Computed values

monoclinic hafnium(IV) oxide (P2₁/c, #14), vacancy-W pair (V_O–W_Hf), O site of CN 3 (mean O–Hf 2.08 Å), net spin 2 μB at charge +2, 1 μB at charge +1, metastable at charges +2 and +1
functional: DD-r2SCAN
remark: such values missed their lab check
Eem^vert (e⁻ capture, initial q = +2): 1.72 eV
vertical defect-to-conduction-band transition energy, initial charge +1: 3.68 eV